{"formula": "SnTa₂Hf", "sg": "P2₁/m", "xc": "r²SCAN", "5d orbital population per Hf atom (occupied states)": 3.1, "DOS-weighted average of E − EF over occupied Hf 5d states [eV]": -1.97, "5d orbital population per Ta atom (occupied states)": 4.0, "DOS-weighted average of E − EF over occupied Ta 5d states [eV]": -1.96, "5s orbital population per Sn atom (occupied states)": 1.3, "DOS-weighted average of E − EF over occupied Sn 5s states [eV]": -8.37}
{"formula": "BiAgEu", "sg": "P6₃/mmc", "xc": "r2SCAN+rVV10", "5d orbital population per Eu atom (occupied states)": 1.5, "4f orbital population per Eu atom (occupied states)": 6.9, "DOS-weighted average of E − EF over occupied Eu 4f states [eV]": -0.34, "4d orbital population per Ag atom (occupied states)": 9.8, "DOS-weighted average of E − EF over occupied Ag 4d states [eV]": -5.34, "6s orbital population per Bi atom (occupied states)": 1.6}
{"formula": "Pd₂Ba₃Sb₄", "sg": "C2/m", "xc": "r2SCAN+rVV10", "5p orbital population per Ba atom (occupied states)": 6.0, "DOS-weighted average of E − EF over occupied Ba 5p states [eV]": -13.80, "4d orbital population per Pd atom (occupied states)": 9.4, "DOS-weighted average of E − EF over occupied Pd 4d states [eV]": -3.10, "5s orbital population per Sb atom (occupied states)": 1.7, "DOS-weighted average of E − EF over occupied Sb 5s states [eV]": -9.34}
{"formula": "AlBaSi", "sg": "P6₃/mmc", "xc": "r²SCAN", "5p orbital population per Ba atom (occupied states)": 6.0, "DOS-weighted average of E − EF over occupied Ba 5p states [eV]": -13.76, "3p orbital population per Al atom (occupied states)": 2.5, "DOS-weighted average of E − EF over occupied Al 3p states [eV]": -3.01, "3p orbital population per Si atom (occupied states)": 3.5, "DOS-weighted average of E − EF over occupied Si 3p states [eV]": -2.66}
{"formula": "Sn₃Nb₁₂Te", "sg": "Pmmm", "xc": "r²SCAN", "4d orbital population per Nb atom (occupied states)": 4.3, "DOS-weighted average of E − EF over occupied Nb 4d states [eV]": -1.75, "5s orbital population per Sn atom (occupied states)": 1.2, "DOS-weighted average of E − EF over occupied Sn 5s states [eV]": -8.29, "5p orbital population per Sn atom (occupied states)": 2.8, "DOS-weighted average of E − EF over occupied Sn 5p states [eV]": -3.11}
{"formula": "C₁₆H₁₅FN₂O₄", "sg": "P1̄", "xc": "r2SCAN+rVV10", "2p orbital population per C atom (occupied states)": 2.6, "carbon 2p band centre (filled states only, valence band top at zero) [eV]": -5.39, "1s orbital population per H atom (occupied states)": 0.6, "hydrogen 1s band centre (filled states only, valence band top at zero) [eV]": -5.93, "2p orbital population per O atom (occupied states)": 4.3, "oxygen 2p band centre (filled states only, valence band top at zero) [eV]": -4.67}
{"formula": "RhNi₈Se₈", "sg": "Fm3̄m", "xc": "r²SCAN", "3d orbital population per Ni atom (occupied states)": 8.8, "DOS-weighted average of E − EF over occupied Ni 3d states [eV]": -2.30, "4d orbital population per Rh atom (occupied states)": 8.1, "DOS-weighted average of E − EF over occupied Rh 4d states [eV]": -3.15, "4p orbital population per Se atom (occupied states)": 4.5, "DOS-weighted average of E − EF over occupied Se 4p states [eV]": -4.89}
{"formula": "PuAgTlCl₆", "sg": "P3̄1c", "xc": "r2SCAN+U", "5f orbital population per Pu atom (occupied states)": 4.8, "plutonium 5f band centre (filled states only, valence band top at zero) [eV]": -2.41, "3p orbital population per Cl atom (occupied states)": 5.4, "chlorine 3p band centre (filled states only, valence band top at zero) [eV]": -2.46}
{"formula": "NiIrGe2", "sg": "Pmc21", "xc": "r²SCAN", "3d orbital population per Ni atom (occupied states)": 8.9, "DOS-weighted average of E − EF over occupied Ni 3d states [eV]": -2.32, "5d orbital population per Ir atom (occupied states)": 8.1, "DOS-weighted average of E − EF over occupied Ir 5d states [eV]": -3.26, "4s orbital population per Ge atom (occupied states)": 1.5, "DOS-weighted average of E − EF over occupied Ge 4s states [eV]": -9.24}
{"formula": "NaBaCoF6", "sg": "P21/c", "xc": "r2SCAN+U", "5p orbital population per Ba atom (occupied states)": 5.9, "barium 5p band centre (filled states only, valence band top at zero) [eV]": -8.92, "3d orbital population per Co atom (occupied states)": 6.6, "cobalt 3d band centre (filled states only, valence band top at zero) [eV]": -4.14, "2p orbital population per F atom (occupied states)": 5.7, "fluorine 2p band centre (filled states only, valence band top at zero) [eV]": -1.86}
{"formula": "SnAgEr", "sg": "P6̄2m", "xc": "r²SCAN", "5d orbital population per Er atom (occupied states)": 2.1, "DOS-weighted average of E − EF over occupied Er 5d states [eV]": -2.45, "4d orbital population per Ag atom (occupied states)": 9.8, "DOS-weighted average of E − EF over occupied Ag 4d states [eV]": -5.30, "5s orbital population per Sn atom (occupied states)": 1.4, "DOS-weighted average of E − EF over occupied Sn 5s states [eV]": -8.02}
{"formula": "AlN", "sg": "Fm3̄m", "xc": "r²SCAN", "3p orbital population per Al atom (occupied states)": 0.8, "aluminum 3p band centre (filled states only, valence band top at zero) [eV]": -4.49, "2p orbital population per N atom (occupied states)": 4.6, "nitrogen 2p band centre (filled states only, valence band top at zero) [eV]": -3.32}
{"formula": "Ni₇Fe₅", "sg": "C2/m", "xc": "r²SCAN", "3d orbital population per Fe atom (occupied states)": 6.7, "DOS-weighted average of E − EF over occupied Fe 3d states [eV]": -3.14, "3d orbital population per Ni atom (occupied states)": 8.8, "DOS-weighted average of E − EF over occupied Ni 3d states [eV]": -2.29}
{"formula": "K3MnCl7", "sg": "P4/mbm", "xc": "r2SCAN+U+rVV10", "3p orbital population per K atom (occupied states)": 6.0, "potassium 3p band centre (filled states only, valence band top at zero) [eV]": -11.64, "3d orbital population per Mn atom (occupied states)": 5.0, "manganese 3d band centre (filled states only, valence band top at zero) [eV]": -4.07, "3p orbital population per Cl atom (occupied states)": 5.5, "chlorine 3p band centre (filled states only, valence band top at zero) [eV]": -1.60}
{"formula": "Bi₂Y₂O₇", "sg": "Fd3̄m", "xc": "r²SCAN", "4d orbital population per Y atom (occupied states)": 1.1, "DOS-weighted average of E − EF over occupied Y 4d states [eV]": -3.99, "6s orbital population per Bi atom (occupied states)": 1.4, "DOS-weighted average of E − EF over occupied Bi 6s states [eV]": -9.26, "6p orbital population per Bi atom (occupied states)": 1.2, "DOS-weighted average of E − EF over occupied Bi 6p states [eV]": -5.41}
{"formula": "SnAgAu₂", "sg": "Pmmn", "xc": "r²SCAN", "5p orbital population per Sn atom (occupied states)": 2.9, "DOS-weighted average of E − EF over occupied Sn 5p states [eV]": -3.95}
{"formula": "Sn₆Rh₇Y₄", "sg": "Im3̄m", "xc": "r²SCAN", "5p orbital population per Sn atom (occupied states)": 2.8, "DOS-weighted average of E − EF over occupied Sn 5p states [eV]": -2.98}
{"formula": "ZnCuF₅", "sg": "C2/c", "xc": "r²SCAN", "3d orbital population per Cu atom (occupied states)": 8.7, "copper 3d band centre (filled states only, valence band top at zero) [eV]": -3.71, "3d orbital population per Zn atom (occupied states)": 9.9, "zinc 3d band centre (filled states only, valence band top at zero) [eV]": -3.37, "2p orbital population per F atom (occupied states)": 5.7, "fluorine 2p band centre (filled states only, valence band top at zero) [eV]": -2.69}
{"formula": "CaTeF₆", "sg": "C2/m", "xc": "r²SCAN", "5s orbital population per Te atom (occupied states)": 1.8, "tellurium 5s band centre (filled states only, valence band top at zero) [eV]": -7.62, "5p orbital population per Te atom (occupied states)": 1.3, "tellurium 5p band centre (filled states only, valence band top at zero) [eV]": -6.03, "2p orbital population per F atom (occupied states)": 5.7, "fluorine 2p band centre (filled states only, valence band top at zero) [eV]": -3.66}
{"formula": "NiMg₃O₄", "sg": "Pm3̄m", "xc": "r2SCAN+U", "3d orbital population per Ni atom (occupied states)": 8.2, "nickel 3d band centre (filled states only, valence band top at zero) [eV]": -2.32, "2p orbital population per O atom (occupied states)": 5.5, "oxygen 2p band centre (filled states only, valence band top at zero) [eV]": -2.34}
{"formula": "TiFeO₃", "sg": "Cc", "xc": "r2SCAN+U", "3d orbital population per Fe atom (occupied states)": 6.1, "iron 3d band centre (filled states only, valence band top at zero) [eV]": -3.53, "3d orbital population per Ti atom (occupied states)": 1.9, "titanium 3d band centre (filled states only, valence band top at zero) [eV]": -4.87, "2p orbital population per O atom (occupied states)": 5.0, "oxygen 2p band centre (filled states only, valence band top at zero) [eV]": -4.29}
{"formula": "In₂Zn₄Ca₃", "sg": "C2/m", "xc": "r²SCAN", "3d orbital population per Zn atom (occupied states)": 10, "DOS-weighted average of E − EF over occupied Zn 3d states [eV]": -7.28, "5s orbital population per In atom (occupied states)": 1.6, "DOS-weighted average of E − EF over occupied In 5s states [eV]": -5.49, "5p orbital population per In atom (occupied states)": 3.5, "DOS-weighted average of E − EF over occupied In 5p states [eV]": -1.79}
{"formula": "Co₃HfSi₂", "sg": "C2/m", "xc": "r²SCAN", "5d orbital population per Hf atom (occupied states)": 3.2, "DOS-weighted average of E − EF over occupied Hf 5d states [eV]": -2.91, "3d orbital population per Co atom (occupied states)": 8.0, "DOS-weighted average of E − EF over occupied Co 3d states [eV]": -2.10, "3p orbital population per Si atom (occupied states)": 3.0, "DOS-weighted average of E − EF over occupied Si 3p states [eV]": -4.16}
{"formula": "Rb₂Bi₂Se₃O₉F₂", "sg": "Cm", "xc": "r²SCAN", "4p orbital population per Se atom (occupied states)": 2.1, "selenium 4p band centre (filled states only, valence band top at zero) [eV]": -4.81, "2p orbital population per O atom (occupied states)": 4.9, "oxygen 2p band centre (filled states only, valence band top at zero) [eV]": -2.64, "2p orbital population per F atom (occupied states)": 5.7, "fluorine 2p band centre (filled states only, valence band top at zero) [eV]": -3.61}
{"formula": "SnNi₅Mn₂", "sg": "Pbam", "xc": "r²SCAN", "5p orbital population per Sn atom (occupied states)": 3.2, "DOS-weighted average of E − EF over occupied Sn 5p states [eV]": -4.54}
{"formula": "MnTbSi", "sg": "P4/nmm", "xc": "r²SCAN", "5d orbital population per Tb atom (occupied states)": 2.2, "DOS-weighted average of E − EF over occupied Tb 5d states [eV]": -2.10, "3d orbital population per Mn atom (occupied states)": 5.6, "DOS-weighted average of E − EF over occupied Mn 3d states [eV]": -3.20, "3p orbital population per Si atom (occupied states)": 3.4, "DOS-weighted average of E − EF over occupied Si 3p states [eV]": -2.72}
{"formula": "TiTeSe", "sg": "P2₁/m", "xc": "r2SCAN+rVV10", "4p orbital population per Se atom (occupied states)": 4.5, "DOS-weighted average of E − EF over occupied Se 4p states [eV]": -3.32}
{"formula": "eta-carbide Mn₃Mo₃C", "xc": "r²SCAN", "4d orbital population per Mo atom (occupied states)": 5.2, "DOS-weighted average of E − EF over occupied Mo 4d states [eV]": -2.64, "3d orbital population per Mn atom (occupied states)": 5.7, "DOS-weighted average of E − EF over occupied Mn 3d states [eV]": -2.70, "2p orbital population per C atom (occupied states)": 3.2, "DOS-weighted average of E − EF over occupied C 2p states [eV]": -4.90}
{"formula": "PaO₂Br", "sg": "Cmcm", "xc": "r2SCAN+rVV10", "4p orbital population per Br atom (occupied states)": 5.2, "bromine 4p band centre (filled states only, valence band top at zero) [eV]": -1.06}
{"formula": "CuScLa₂", "sg": "P4mm", "xc": "r²SCAN", "5d orbital population per La atom (occupied states)": 2.5, "DOS-weighted average of E − EF over occupied La 5d states [eV]": -1.05, "4f orbital population per La atom (occupied states)": 0.1, "DOS-weighted average of E − EF over occupied La 4f states [eV]": -0.70, "3d orbital population per Sc atom (occupied states)": 1.8, "DOS-weighted average of E − EF over occupied Sc 3d states [eV]": -1.25}
{"formula": "Al₂La₃Ge₄", "sg": "C2/m", "xc": "r²SCAN", "4s orbital population per Ge atom (occupied states)": 1.3, "DOS-weighted average of E − EF over occupied Ge 4s states [eV]": -8.93, "4p orbital population per Ge atom (occupied states)": 2.8, "DOS-weighted average of E − EF over occupied Ge 4p states [eV]": -3.04}
{"formula": "YCo2AsN", "sg": "Cmcm", "xc": "r²SCAN", "4d orbital population per Y atom (occupied states)": 1.8, "DOS-weighted average of E − EF over occupied Y 4d states [eV]": -3.37, "3d orbital population per Co atom (occupied states)": 7.8, "DOS-weighted average of E − EF over occupied Co 3d states [eV]": -2.32, "4s orbital population per As atom (occupied states)": 1.5, "DOS-weighted average of E − EF over occupied As 4s states [eV]": -12.71}